Computed values

Calculations on the reaction O-CrO2Cl* + H2O → O-CrO2(OH)* + HCl (co-reactant's ligand exchange; following O-H* + CrO2Cl2 → O-CrO2Cl* + HCl; the grafted Cr is bonded to one O of the surface) on SiO2(101) surface (α-cristobalite) bearing 4.9 OH/nm² as single silanols (A = 1.63 nm² per surface cell) with transition-state theory on HSE06-D3(BJ)//r²SCAN+rVV10 (remark: r2SCAN+rVV10 missed its lab check on barriers; the products lie above the transition state) yield a log10(rate/s⁻¹) per free site from the gas at 1 Torr, 100 °C of -1.1, a log10(rate/s⁻¹) per free site from the gas at 1 Torr, 200 °C of -0.3, a log10(rate/s⁻¹) per free site from the gas at 1 Torr, 300 °C of 0.3, a log10(rate/s⁻¹) per free site from the gas at 1 Torr, 400 °C of 0.7, a log10(k/s⁻¹) from the adsorbed state at 100 °C of 1.7 and a log10(k/s⁻¹) from the adsorbed state at 200 °C of 4.2.
With optB88-vdW on rev-vdW-DF2 geometries, we obtain for an ordered monolayer of the carboxylic acid C7H5F9O2 (R-COOH → RCOO* + H*, R = 1H,1H,2H,2H-perfluorohexyl, H* on a surface anion) on clean monoclinic HfO2(001) (areal density 2.53 nm⁻², 2-molecule supercell) (remark: this kind of calculation missed its lab check; such changes were mostly too negative; the surface may rebuild to a lower form; includes a rearrangement of the surface) a WF shift vs. uncoated substrate (flat-band vacuum-level step) of -1.31 eV.
Calculations on the V_Ti–O complex in Ti2AlN in P63/mmc (O with 3 Al and 1 Ti neighbors, incl. vacancy formation, μ_O from H2O with H2 released, μ_Ti from pure Ti) with PBEsol on rescaled r²SCAN geometries (remark: not checked against measurements) yield a solution energy without ZPE correction of 2.71 eV and a solution energy with zero-point vibrational energy (ZPVE) evaluated at the r2SCAN level of 2.50 eV.
With HSE06 hybrid DFT, we obtain for Mo at the Sn position in rutile tin(IV) oxide (ground-state structure at each charge state q) (remark: the supercell may bias an open shell's anisotropy; not checked against measurements) a min eig(P_ij), elastic dipole tensor, q = +1, E_F − E_VBM = 0 (positive for expansion) of -7.4 eV, a middle principal elastic dipole moment at charge +1, Fermi level at VBM (sign convention: positive expands the crystal) of -4.8 eV and a P_max(q = +1, E_F = E_VBM), largest eigenvalue of the elastic dipole tensor (positive = expansion) of -4.2 eV.
With HSE06 + transition-state theory with a kT/h prefactor, we obtain for O-vacancy defect near the interface between GeO2 and Ge(001) (0.6 Å into the amorphous GeO2 from interface 1, total charge 0, reaction: among the atoms of Ge-Ge + NH3, a step that breaks N-H and forms Ge-H) (remark: one path at one site in one model; a more direct path may be much lower; an end point may not be fully relaxed; not checked against measurements) a common logarithm of the zero-point-corrected back-reaction rate in s⁻¹ at 125 °C of 9.6 and a common logarithm of the zero-point-corrected back-reaction rate in s⁻¹ at 400 °C of 11.2.
With LAK on r²SCAN geometries, we obtain for an O atom (bonded to 3 In and 1 Zn at 1.98 to 2.30 Å) in In-Ga-Zn oxide (amorphous, 3:2:1 metal atomic ratio) (quenched, defect-free, sample ID 8) (remark: such values missed their lab check; a learned potential made the glass) an electric quadrupole coupling constant C_Q of the O-17 nucleus of -0.97 MHz.
With RPBE//rev-vdW-DF2, we obtain for Cu(acac)2* → Cu(CH3C(O)CHC(CH2)O)(acac)* + H* (acac = acetylacetonate) on the Al-terminated θ-CuAl2(001) face with a preadsorbed CH3CH(CH2)CH3 layer of 2.7 per nm² (1.83 nm² cell, acac: acetylacetonate) (remark: the surface itself rearranges; the layer rearranges into a higher form than its reference, and a lower one may exist; it may split as it lands; the search may have missed a lower arrangement of the layer) a reaction barrier measured from the adsorbed reactant of 1.32 eV.
With r²SCAN+rVV10, we obtain for MeOH adsorbed on bare amorphous Al2O3 (molecular adsorption, coverage 0.90 nm⁻²) (remark: one small patch, and a learned potential made the glass; at best metastable, as a reacted form is lower in r2SCAN+rVV10) a shortest interfacial O-Al bond, adsorbate O to substrate Al of 1.93 angstrom, a largest C-O bond length change, adsorbed minus free molecule of 0.027 angstrom, a largest O-H bond length change, adsorbed minus free molecule of 0.010 angstrom and a largest C-H bond length change, adsorbed minus free molecule of -0.009 angstrom.
With TASK on r²SCAN geometries, we obtain for ZnO in the P63mc structure containing 5.9×10²⁰ lead impurities per cubic centimeter on 1.39% of the zinc lattice positions (periodic charge-neutral doping, pristine r2SCAN lattice constants, SOC not included) (remark: not checked against measurements) a cell volume times rms matrix element of the dopant potential between conduction states separated by 0.40 Å⁻¹ and lying 0.54 eV from the band edge of 220 eV Å³.
Calculations on SiH3* on Si-terminated IrSi(011) (b < a < c) at a preadsorbed Si coverage of 7.6 nm⁻² (in-plane cell area 1.57 nm²) with r²SCAN+rVV10//rev-vdW-DF2 (remark: the same calculation in rev-vdW-DF2 missed its lab check on clean surfaces) yield a formation energy relative to SiH4(g) and H2(g) of -0.83 eV.
With r²SCAN+rVV10, we obtain for the removal of one surface atom as Mo(g) on bare Mo(211) following nitrogen adsorption, 6.2 × 10¹⁴ cm⁻² N added (surface area of 0.97 nm² per cell) (remark: not checked against measurements; an upper bound; its electronic state is in doubt; r2SCAN+rVV10's magnetism here may be an artefact) an energy cost of removal at the easiest site found, with any ligands abstracted from the surface of 6.50 eV.
Calculations on HNMe2 adsorbed on AlN(10-10), with one F on each top Al and one H on each top N (molecular adsorption, coverage 1.08 nm⁻²) with RPBE-D3//r²SCAN+rVV10 (remark: not checked against measurements) yield a binding energy to the surface (negative if bound) of -0.79 eV.
Calculations on Hg at the Ga position in CuAu-I ordered In0.5Ga0.5As in P-4m2 (ordered phase of the alloy, minimum-energy defect configuration at each q) with HSE06 hybrid DFT (remark: not checked against measurements) yield a variation in defect formation energy with Fermi level at the top of the valence band, charge state -1, isotropic volume change of -1.5% of 62 meV, a variation in defect formation energy with Fermi level at the top of the valence band, charge state -1, isotropic volume change of +1.5% of -60 meV, an E_form(ε_biax = -2%) − E_form(ε_biax = 0), (001) plane, q = -1, E_F = E_V of 31 meV, an E_form(ε_biax = +2%) − E_form(ε_biax = 0), (001) plane, q = -1, E_F = E_V of -84 meV, a formation enthalpy change of the defect in charge state -1 with uniaxial loading along the tetragonal-cell [100] direction to -1% strain, Fermi energy at the valence-band edge of -30 meV and a formation enthalpy change of the defect in charge state -1 with uniaxial loading along the tetragonal-cell [100] direction to +1% strain, Fermi energy at the valence-band edge of -46 meV.
Calculations on an In atom (bonded to 5 O; to 6 O without the defect; 2.45 Å from the defect) at an O vacancy (charge +2; the missing O was bonded to 3 In and 1 Ga; nearest metals In at 2.1 Å, Ga at 2.4 Å, In at 2.5 Å, In at 2.7 Å and Ga at 3.3 Å) in a-InGaO (In:Ga = 3:1) with LAK on r²SCAN geometries (remark: such values missed their lab check, which had only other elements; a learned potential made the glass) yield a C_Q(¹¹⁵In) of 204 MHz.
With rev-vdW-DF2, we obtain for the reaction Ir(EtCp)(chd)* → Ir(chd)* + (EtCp)* on Ir(111) precovered with 5.6 NH per nm² (1.61 nm² cell, chd: 1,3-cyclohexadiene) (remark: this method missed its lab check on clean surfaces' barriers; counts from the reactant's rearranged layer; the top may be too high, as its layer is in a higher form than the reactant's; the search may have missed a lower arrangement of the layer; the path may rise further; only an estimate, as no saddle converged) an apparent activation barrier, referenced to the gas-phase reactant of 0.72 eV.
Calculations on Ru at the Si position in zinc-blende carborundum (3C polytype, charge +1, spin 1/2, about D2d symmetry, nucleus: Si with 4 C at 1.88 to 1.90 Å, 3.12 Å from the atom with the most spin, mean of 8 alike) with HSE06 hybrid DFT (remark: the isotropic part lacks core polarization) yield a ²⁹Si A-tensor principal component of least magnitude of -4.97 MHz, a median-magnitude eigenvalue of A(²⁹Si) of -5.48 MHz and a largest-magnitude principal component of A(²⁹Si) of -8.88 MHz.